Computed values

Within hybrid DFT (HSE06), Cd2AuAgCs2Se4 (C2/m) (remark: doubtful: it includes the strain energy of another functional's geometry) is found to have an energy of mixing from CsAuCdSe2 and CsAgCdSe2 in the Cmme structure of -2.532 meV/atom.